ordered Si0.5Ge0.5O2 [P1]
functional: r²SCAN
V/N: 18.0 Å3/atom

KLiTaNbO6 [R3]
functional: MACE-MPA-0 (machine-learned potential)
V/N: 12.9 Å3/atom

V3AlC2 [P63/mmc]
functional: r²SCAN
V/N: 10.9 Å3/atom

AuSbSSe [R3m], at 4 GPa
functional: PBE+D3
V/N: 25.5 Å3/atom

ScTaO4 [Cmc21]
functional: PBE
V/N: 13.1 Å3/atom

La2Co2GaAs [Imm2]
functional: SevenNet-0 (machine-learned potential)
remark: doubtful: it relaxed to a cell whose proportions differ from the given one's by over 8%
V/N: 20.8 Å3/atom

MoSSe [P-6m2], ordered P-6m2 structure with 30% unlike-atom pairs
functional: GFN1-xTB (tight binding)
remark: doubtful: it relaxed to a cell whose proportions differ from the given one's by over 8%
V/N: 19.0 Å3/atom

ordered ZnZr0.5Ti0.5O3 [C2/m], ε_biax = -2% in the (001) plane
functional: rigid-ion Morse (force field)
V/N: 12.2 Å3/atom